Calculated properties

* Mg₃Cd₃S₄Se₂ (#8): SevenNet-l3i5+D3(BJ) (machine-learned potential) Voigt–Reuss–Hill shear modulus 35.00 GPa, Young's modulus (Voigt–Reuss–Hill average) 90.70 GPa, Poisson's ratio (Hill) 0.296, longitudinal sound velocity v_l (polycrystalline) 4.957 km/s, polycrystalline transverse sound velocity 2.670 km/s, θ_D^el 329.0 K
* spherocobaltite (CoCO₃), +3% uniaxial strain along [0001]: CHGNet 0.3.0 (machine-learned potential) strain energy per atom 0.905 meV/atom, axial stress under uniaxial loading (tensile positive) 1.317 GPa